{"formula": "clean monoclinic ZrO2(-111) surface", "case": "Si atom (bonded to 2 H and 2 N, and to O of the surface) of intact adsorbed SiH2(NHtBu)2, coverage = 0.75/nm2", "xc": "HSE06 ΔSCF on r2SCAN+rVV10 geometries", "remark": "its lab check passed, but had no case like this", "Si 2p3/2 binding energy (referenced to the vacuum level of the adsorbate-free surface, calibrated to one measured line) [eV]": 106.64}
{"formula": "originally pristine α-quartz SiO2(0001) siloxane surface that has adsorbed 7.0 HBr per square nanometer", "case": "removal of one surface atom as H2O(g), periodic surface cell, 1.44 nm² in area", "xc": "rev-vdW-DF2//r2SCAN+rVV10", "remark": "not checked against measurements; a rebuilt layer, which a real surface needn't reach; an upper bound", "energy cost of removal at the easiest site found, with any ligands abstracted from the surface [eV]": 0.85}
{"formula": "In interstitial in a-Ru72B28", "case": "relaxed from the largest voids, site-averaged", "xc": "RPBE on r2SCAN geometries", "remark": "not checked against measurements; a learned potential made the glass; other atoms move most in some hops", "insertion energy at the transition state of the easiest hop, with respect to bulk In [eV]": 3.66}
{"formula": "clean monoclinic HfO2(-111) surface", "case": "Ti atom (in Cl3Ti; bonded to 3 Cl, and to 2 O of the surface) of the adsorbed product of the step TiCl3* → TiCl2* + Cl* (earlier: TiCl4 dissociates at its bond to Cl), coverage = 0.76/nm2", "xc": "PBEsol ΔSCF on r2SCAN+rVV10 geometries", "remark": "its lab check passed, but had no case like this; its calibration, in a metal, may not carry over; the product may have lower forms; less sure, as electrons probably drifted into a level that the hole pulls down; less sure for a transition metal in a compound", "Ti 2p3/2 binding energy (referenced to the vacuum level of the adsorbate-free surface, calibrated to one measured line) [eV]": 462.66}
{"formula": "4H-SiC", "sg": "P63mc", "case": "Ga on Si's site next to Si on C's site, 4H polytype, charge 0, spin 1/2, on the hexagonal site of Si and the quasi-cubic site of C, about Cs symmetry, nucleus: Ga with 3 C at 1.95 to 1.96 Å and 1 Si at 2.29 Å, part of the defect, 2.29 Å from the atom with the most spin", "xc": "HSE06", "remark": "the isotropic part lacks core polarization", "A_iso(⁶⁹Ga) [MHz]": -58.8, "anisotropic part (A∥ − a_iso)/2 of the ⁶⁹Ga hyperfine interaction [MHz]": 74.4}
{"formula": "gas-phase formation of Ta(CH3CH2O)Cl4 and HCl from TaCl5 and CH3CH2OH by protonolysis", "xc": "ωB97X-D3(BJ)", "entropy change from separated reactants to the transition state on the singlet potential energy surface at 298 K and 1 bar [J/(mol K)]": -169.0, "ZPE contribution to ΔH‡ relative to the separated reactants on the singlet surface [kJ mol⁻¹]": -8.2}
{"formula": "amorphous 1:3:6 indium-gallium-zinc oxide", "case": "O atom (neighbours Ga at 1.86 Å (which has 4 O), Ga at 1.88 Å (4 O), Zn at 2.02 Å (4 O), Zn at 2.18 Å (4 O); H at 2.25 Å; 2.25 Å from the defect) at interstitial H (charge -1; as H on metal; nearest metals Zn at 1.7 Å, Ga at 1.9 Å, Zn at 2.1 Å, Ga at 2.4 Å and Zn at 2.9 Å)", "xc": "HSE06 ΔSCF on r2SCAN geometries", "remark": "not checked against measurements; a learned potential made the glass; usually not the lowest form at this charge; without the cell's charged background, about 0.2 eV higher per unit of positive charge", "O 1s BE shift vs. mean O BE of the defect-free film [eV]": 0.74}
{"formula": "GaAlAs2 (P-4m2) with a substitutional Cd concentration of 6.8×10²⁰/cm³ (6.25% of Ga lattice sites)", "case": "ordered-alloy model without spin-orbit coupling, periodic arrangement of neutral dopant atoms, undoped bulk r2SCAN cell dimensions", "xc": "TASK on r2SCAN geometries", "remark": "not checked against measurements", "number of mobile holes per impurity atom": 1}
{"formula": "Al3Ni2", "sg": "P-3m1, no. 164", "case": "chlorine atoms randomly occupying nickel lattice sites, 6.0 defects per 100 lattice sites, i.e. 15% of the Ni sublattice", "xc": "PBEsol", "remark": "the lattice partly rebuilt itself on relaxing", "electronic density of states at the Fermi energy, N(EF) [states/(eV atom)]": 0.26}
{"formula": "In-Zn-O in the amorphous phase (In:Zn at. ratio 1:3)", "case": "O atom (neighbours Zn at 1.90 Å (which has 4 O), Zn at 2.01 Å (4 O), Zn at 2.02 Å (4 O), In at 2.08 Å (5 O); 2.39 Å from the defect) at an O vacancy (charge +2; the missing O was bonded to 2 In and 2 Zn; nearest metals Zn at 2.1 Å, Zn at 2.5 Å, In at 2.5 Å, Zn at 2.9 Å and In at 2.9 Å)", "xc": "r²SCAN", "remark": "such values missed their lab check; a learned potential made the glass; includes a lasting rearrangement of the glass", "¹⁷O NMR quadrupolar coupling parameter C_Q [MHz]": -2.14, "EFG tensor asymmetry": 0.22}
{"formula": "alpha-Al2O3", "sg": "R-3c", "case": "N on O's site next to Zn on Al's site, charge 0, spin 1, about C1 symmetry, nucleus: O with 4 Al at 1.85 to 2.01 Å, 2.63 Å from the atom with the most spin", "xc": "HSE06", "p-orbital spin population in the atom's PAW sphere [electrons]": 0.037}
{"formula": "otherwise H-covered Si(001)-2×1", "case": "band of the Si-O stretch of OH bonded to Si (mixed with the bend of OH bonded to Si; motion of the slab's own bonds; the higher in wavenumber of 2 such; one mode per cell) at the reacting site after the step H2O(g) → OH* + H* (at the two atoms of one dimer (bare Si and bare Ge)), 2.4 nm² cell", "xc": "PBEsol", "remark": "not checked against measurements; the product may have lower forms", "IR intensity per cell from the dynamic dipole normal to the surface [km/mol]": 0.0}
{"formula": "BH3 adsorbed on Ir(111) precovered with 2.5 Me-amd per nm²", "case": "1.61 nm² cell, Me-amd: N,N'-dimethylacetamidinate", "xc": "r2SCAN+rVV10//rev-vdW-DF2", "remark": "the same calculation in rev-vdW-DF2 missed its lab check on clean surfaces; the clean surface's cell may differ in width", "adsorption energy difference from the bare surface (positive if weaker) [eV]": 0.22}
{"formula": "hydroxylated wurtzite ZnO(0001), with 5.6 bridging OH per nm²", "case": "surface O atom (bonded to 3 Zn, and to Zn of the adsorbate; level with the adsorbate-free surface's top heavy atom) beside the adsorbed product of the step O-ZnEt* + N2O → O-Zn(OEt)* + N2 (earlier: ZnEt2 binds at O-H and loses Et as C2H6), coverage 0.92 per nm²", "xc": "r2SCAN on r2SCAN+rVV10 geometries", "remark": "the slab has an unscreened polarization field; the product may have lower forms", "ground-state Bader charge of O [e]": -1.24, "q_Bader(O) with the core hole (hole charge included) [e]": -0.80}
{"formula": "β-Si3N4(0001) terminated with 6.0 NH2 and 6.0 NH groups per nm²", "case": "reaction N-SiH2(NHtBu)* + N → N-SiH(NHtBu)* + NH (hydrogen abstraction by a radical; following N-H* + SiH2(NHtBu)2 → N-SiH2(NHtBu)* + tBuNH2; the grafted Si is bonded to one NH of the surface), simulation box cross-sectional area: 1.50 nm2", "xc": "HSE06-D3(BJ)//r2SCAN+rVV10", "remark": "not checked against measurements", "forward barrier from the adsorbed state [eV]": 0.47, "energy of the transition state with respect to the infinitely separated reactants [eV]": 0.35, "activation barrier for the reverse reaction, starting from the adsorbed products [eV]": 0.30, "maximum rise in energy from any state to a later one on the full reaction and desorption profile [eV]": 0.47}
{"formula": "Ga2O3 (amorphous)", "case": "Ga atom (bonded to 4 O; to 5 O without the defect; 2.95 Å from the defect) at interstitial H (charge +1; as a hydroxyl; nearest metals Ga at 2.4 Å, Ga at 2.5 Å, Ga at 2.5 Å, Ga at 2.6 Å and Ga at 3.0 Å)", "xc": "r²SCAN", "remark": "such values missed their lab check; a learned potential made the glass", "⁷¹Ga quadrupolar coupling constant C_Q [MHz]": -18.4, "EFG tensor asymmetry": 0.85}
{"formula": "otherwise H-covered Ge(001)-2×1", "case": "reaction PHC(CH3)3* → PH2* + CH2C(CH3)2(g) (β-hydride elimination; the group's β H atom goes to the P atom that bore the alkyl) at the two atoms of one dimer (Ge-PHC(CH3)3 and Ge-H), 2.56 nm² cell", "xc": "transition-state theory on RPBE//r2SCAN+rVV10", "remark": "not checked against measurements; a lower path may exist; its electronic state is in doubt", "log10 of k in 1/s for the activated step at a temperature of 300 °C": -2.6, "log10 of k in 1/s for the activated step at a temperature of 400 °C": 0.0, "log10 of k in 1/s for the activated step at a temperature of 500 °C": 2.0}
{"formula": "initial complex formed by IrCl3 and SiHCl3 en route to Ir(SiCl3)Cl2 and HCl via gas-phase silylation", "case": "in the S = 1 spin state", "xc": "r2SCAN-D4//ωB97X-D3(BJ)", "remark": "not checked against measurements; strong spin-orbit coupling is left out", "H − H(separated reactants) at 298 K [kJ mol⁻¹]": -117.3}
{"formula": "In-Ga-O in the amorphous phase (In:Ga at. ratio 1:2)", "case": "In atom (bonded to 5 O; to 6 O without the defect; 3.32 Å from the defect) at an O vacancy (charge 0; the missing O was bonded to 1 In and 2 Ga; nearest metals In at 1.7 Å, Ga at 1.8 Å, Ga at 2.8 Å, Ga at 3.1 Å and In at 3.3 Å)", "xc": "LAK on r2SCAN geometries", "remark": "such values missed their lab check, which had only other elements; a learned potential made the glass; includes a lasting rearrangement of the glass", "¹¹⁵In NQCC (C_Q) [MHz]": 162}
{"formula": "elementary step SiH2Cl2* → SiH2Cl* + Cl* on TaSi2(10-12) (Si termination) with CH3O pre-adsorbed at 7.9 per nm²", "case": "slab area 1.53 × 10⁻¹⁴ cm² per cell", "xc": "rev-vdW-DF2", "remark": "the layer has a lower arrangement that the search missed; the saddle has no imaginary mode on a rigid slab; the surface itself rearranges; counts from the reactant's rearranged layer; the top may be too high, as its layer is in a higher form than the reactant's; the search may have missed a lower arrangement of the layer; may include a further rebuilding of the surface; a lower path, on which other bonds change too, may exist; the barrier may be too low, as DFT didn't follow the whole path", "Cl-Si bond length in the transition state (breaking bond) [angstrom]": 3.01, "net Bader charge of the adsorbate at the transition state [e]": -1.14, "change in forward activation energy on including zero-point energy [eV]": -0.04}
{"formula": "Mg on B's site beside a vacancy of N in free-standing monolayer h-BN", "xc": "r2SCAN+rVV10 + spin-orbit coupling", "remark": "the conduction band edge is a weakly bound state; such values missed their lab check", "(1+/0) level's depth below the conduction band minimum [eV]": 5.55, "(0/1-) level's depth below the conduction band minimum [eV]": 1.35}
{"formula": "In-Zn-O in the amorphous phase (In:Zn at. ratio 1:2)", "case": "O atom (bonded to 3 In and 1 Zn; 3.75 Å from the defect) at an O vacancy with two H 4.3 Å away (charge 0; as two H on metals; the missing O was bonded to 4 In; the metals nearest to the vacant site are In at 2.2 Å, In at 2.7 Å, In at 2.7 Å, In at 2.9 Å and Zn at 3.0 Å)", "xc": "r²SCAN", "remark": "such values missed their lab check; a learned potential made the glass; includes a lasting rearrangement of the glass", "¹⁷O NMR quadrupolar coupling parameter C_Q [MHz]": 2.37, "EFG tensor asymmetry": 0.47}
{"formula": "InGaZnO4 quenched into the amorphous state at 3 K ps⁻¹", "case": "O atom (bonded to 1 In, 1 Ga and 1 Zn; 3.34 Å from the defect) at interstitial H (charge +1; as a hydroxyl; nearest metals Ga at 2.4 Å, Zn at 2.5 Å, In at 2.9 Å, Zn at 3.0 Å and Ga at 3.3 Å)", "xc": "LAK on r2SCAN geometries", "remark": "such values missed their lab check; a learned potential made the glass", "¹⁷O NMR quadrupolar coupling parameter C_Q [MHz]": 3.19}
{"formula": "partially F-terminated AlN(0001) (three F to every four top Al atoms)", "case": "surface Al atom (bonded to 3 N, and to O of the adsorbate; 1.8 Å below the adsorbate-free surface's top heavy atom; Al-N 1.88 to 1.89 Å, Al-adsorbate O 1.77 Å) beside intact adsorbed acetylacetone (enol), coverage = 1.00/nm2", "xc": "HSE06 ΔSCF on r2SCAN+rVV10 geometries", "remark": "its lab check passed, but had no case like this; the slab has an unscreened polarization field; the slab's own field lowers the top's lines by roughly 0.55 eV against the substrate's; a bond of the surface opens", "ΔEB(Al 2p3/2) relative to the substrate line [eV]": 0.01}